Calculated properties

transition-state theory on optB88-vdW//r²SCAN+rVV10 predicts that the reaction [C2H3O2]* + MoOCl4 → Cl* + [C2H3O2]MoOCl3 at a full inhibitor layer of acetic acid (bound by AcOH + OH* → C2H3O2* + H2O; 3.4 per nm²), less one molecule per cell, on a-SiO2 with an OH site density of 4.1 sites/nm² (1.45 nm² supercell, gas pressure 10 Pa) (remark: not checked against measurements; from a constrained structure, not a true saddle; one patch of a glass that a learned potential made; the slab has a lower form; with estimated vibrations) has a log10 of the rate constant of the reaction from the adsorbed state in s⁻¹ (400 °C) of -0.5.